DFT results

At the DFT (r2SCAN) level, B on Al's site next to S on N's site in wurtzite AlN (P63mc) (charge -1, Cs symmetry) shows a mean B–N distance over 3 neighbors of the defect B atom in a 72-site cell with one k-point of 1.692 angstrom and a total spin magnetic moment of 0 μ_B.